[r²SCAN] V atom dissolved interstitially in amorphous W₃₉Si₂₃N₃₈, relaxed from the largest voids, mean over sites (remark: not checked against measurements; a learned potential made the glass; the glass settled further at some sites): solution energy relative to bulk V = -0.79 eV
[r²SCAN] amorphous Ga₂O₃, O atom (bonded to 3 Ga; 3.10 Å from the defect) at an O vacancy holding one H (charge -1; as H on metal; the missing O was bonded to 3 Ga; nearest metals Ga at 1.7 Å, Ga at 1.7 Å, Ga at 2.0 Å, Ga at 3.3 Å and Ga at 3.3 Å) (remark: such values missed their lab check; a learned potential made the glass; metals trap two of the electrons): ¹⁷O QCC (C_Q) = 5.00 MHz, EFG asymmetry parameter η = 0.52